When BeCdSeTe in Pmm2 (under biaxial strain of +0.5% in the (100) plane) is calculated with optPBE-vdW, the calculated smallest valence-to-conduction band gap at the same k-point is 0.849 eV.
We ran DFT (r2SCAN) on BaGe$_{2}$F$_{6}$ in Immm and found that its calculated E$_{g}$ is 3.61 eV.
We ran MACE-MPA-0 (machine-learned potential) on SrNi$_{2}$Si$_{2}$ in I4/mmm and found that its volume per atom is 16.9 A^3/atom.
When InGa$_{3}$BSb$_{5}$ in R3m is calculated with PET-OMat-S (machine-learned potential), the incompressibility is 47 GPa.